Calculated properties

At the rev-vdW-DF2 level, Ru3Te4 (R-3m) shows a density of states N(E) averaged over approximately EF ± 0.2 eV of 0.789 states/eV per atom.
At the PET-OMat-S (machine-learned potential) level, Zn3TlFeO6 (R3m) shows a lowest ω_opt(Γ) (< 0 if imaginary) of 45.49 cm⁻¹.
According to r²SCAN, BaTi₂GaO₆ (Cm) has a magnetization M of 0.10 Bohr magnetons per atom.
According to PBE0-1/3, Ta4Ir5P5 (I-4) (at 4 GPa) has a calculated energy band gap of 2.87 eV.
At the OFR2 level, Cu₄SnSb (P4mm) shows a ΔHf of 0.02 eV atom⁻¹.
At the RS-DDH level, CoI₃ (C2/m) shows a calculated energy band gap of 1.35 eV.
At the HSE level, LaYbSe2S (Cmc21) (+2.25% uniaxial strain along [010], other dimensions held) shows a mean NN distance of 2.798 angstrom, a distance from selenium to the closest atom in its first coordination shell of 2.753 angstrom and a maximum distance from Se to its first-shell neighbors of 2.966 angstrom.
According to GGA-PBEsol, SnSi₄O₉ (C2) (under 6 GPa) has a calculated energy band gap of 3.27 eV.
According to MACE-MPA-0 (machine-learned potential), HfNi₄Zn₂Ge (P4/mmm) (remark: doubtful: it relaxed to a cell whose proportions differ from the given one's by over 8%) has a GH of 46.28 GPa, a Young's modulus (Voigt–Reuss–Hill average) of 125.6 GPa, a C11 of 207.0 GPa, a C12 of 93.11 GPa, a C13 of 137.3 GPa and a C33 of 171.9 GPa.
According to GGA-PBEsol, MnAl₆Sn₂ (P6̄2m) (remark: without LO-TO splitting) has a top zone-centre optical mode of 327 cm⁻¹.
According to HSE, Pb2ZrSnO6 (Pmm2) (+2% biaxial strain in the (001) plane) has a calculated direct gap Eg,dir of 3.873 eV, an E_strained − E_unstrained of 9.825 meV/atom and a ⟨σ∥⟩ (tension positive) of 5.420 GPa.
At the revTPSS level, Cs3Rb2CuBiSb (R3m) (remark: doubtful: it includes the strain energy of another functional's geometry) shows a ΔHf of -0.31 eV atom⁻¹.
According to r²SCANh, MgGa2SnN4 (Amm2) has a photon energy at which the absorption coefficient reaches 10 μm⁻¹ of 3.290 eV, a RI at 193 nm of 2.896 and an extinction coefficient κ (λ = 193 nm) of 0.908.
At the mBEEF level, B₂CSe (I4̄2d) shows a ΔHf of 0.04 eV atom⁻¹.
According to SevenNet-l3i5 (machine-learned potential), Lu₂W₂C₃ (C2/m) has a lowest ω_opt(Γ) (< 0 if imaginary) of 108.4 cm⁻¹.
At the r²SCAN level, GaSe (Fm3̄m) shows a density of 6.032 g cm⁻³, a mean NN distance of 2.735 angstrom, a cell length a of 5.471 angstrom and an average of the 6 shortest interatomic distances from the Ga site of 2.735 angstrom. As measured, GaSe (phase not stated) has a density of 5.03 g/cm³ (298 K).
According to PET-MAD-S 1.6 (machine-learned potential), ZnAl2SnN4 (Pm) has a ΔHf of -0.82 eV atom⁻¹.
According to DFT-LDA, K₇NaO₄ (Imm2) has a calculated energy band gap of 0.62 eV.
At the PET-OMat-S (machine-learned potential) level, MoNi₃Ag₄ (R3m) shows a bulk modulus K of 135 GPa.
According to GGA-PBEsol, Zr4InGaC2 (R-3m) has a volume of 17.1 Å^3/atom.
At the DFT-LDA level, Ga₄AlAs₅ (I4̄) (under biaxial strain of +1% in the (001) plane) shows a volume of 22.4 Å^3/atom.
According to rev-vdW-DF2, Cu₂CrSe₄ (I4̄2m) (-1% uniaxial deformation along [001]) has an E_strained − E_unstrained of 0.270 meV/atom and an applied uniaxial stress (σ > 0 for tension) of -0.310 GPa.
According to r²SCAN+rVV10, GeAsS₃ (C2/m) (remark: doubtful) has an electron effective mass of 0.55 m_0.
According to PET-OMat-S (machine-learned potential), Zr4V2Ge5 (Ibam) (remark: without LO-TO splitting) has a top zone-centre optical mode of 290 cm⁻¹.